Computed values

## α-quartz SiO2(0001) with 9.7 geminal silanols per nm², after 6.3 exchanges per nm² of OH for Cl, one impact of a neutral 50 eV Ar atom, incident along the normal, aimed at a point 0.1 Å from the highest Si atom, on a line that passes 1.97 Å from Cl 2.7 Å above the top and 1.32 Å from H 1.7 Å above the top, slab at 0 K, depths below the host's highest atom, negative above it
r2SCAN molecular dynamics results
remark: one trajectory, not a mean
projectile depth at 493.9 fs: -4.51 angstrom

## hydroxylated monoclinic HfO2(-111) surface (2.3 terminal OH/nm², 2.3 bridging OH/nm²), N atom (bonded to 2 C and Sn; N-C 1.44 to 1.45 Å, N-Sn 2.07 Å) of intact adsorbed Sn(NMe2)4, coverage = 0.76/nm2
HSE06 ΔSCF on r2SCAN+rVV10 geometries results
remark: not checked against measurements; at best metastable, as a reacted form is lower
N 1s core-electron binding energy shift (ΔCEBE) relative to N attached to 2 C and one Sn in gaseous Sn(N(CH3)2)4: -0.56 eV